hexagonal Bi1 Ni2 Sb1 (P-6m2, no. 187) | SevenNet-l3i5 (machine-learned potential) | mixing enthalpy with respect to P63/mmc BiNi and P63/mmc SbNi: 4.345 meV/atom
monoclinic lead zirconium titanium oxide (Pb3ZrTi2O9) (Pm, no. 6), neutral point defect Zr_Pb (4-fold site), relative to the pure elements, supercell of 30 atoms | PBE | energy of formation: -2.3 eV
luzonite-type In0.25Ga0.75N | GFN1-xTB (tight binding) | polycrystalline transverse sound velocity: 2.817 km s⁻¹ | Debye temperature (elastic): 390.0 K
BiSbSTe2 (C2/m), sheet, 1 layer | PBE0@PBE | theoretical bandgap: 1.8 eV
orthorhombic intermetallic K2AgBi (Cmcm, no. 63), neutral point defect V_Ag, relative to the pure elements, supercell of 32 atoms | PET-OMat-S (machine-learned potential) | energy of formation: 0.7 eV
monoclinic Ge1 Si5 (P2/m, no. 10), point defect As_Si (site 3 of 5), 1 out of 20 | PBE | theoretical widest DOS gap near the Fermi level E_F: 0.212 eV | theoretical gap between the highest occupied and lowest unoccupied levels: 0.000 eV
trigonal Mo1 S2 Te2 W1 (P3m1, no. 156), point defect N_S (next to 3 Mo), 1 out of 8 | rev-vdW-DF2 | unit-cell parameter a: 3.338 angstrom | c-axis length: 13.26 angstrom | ⟨d_NN⟩ (dopant site, 3-fold coordination): 2.001 angstrom | relative change in volume per atom: -0.865 %
RhNiAl2 (P4/mmm), neutral Ni-on-Rh antisite, 32-atom cell | PBE | density of electronic states g(E) within roughly 0.4 eV on either side of the Fermi level: 0.438 states/eV per atom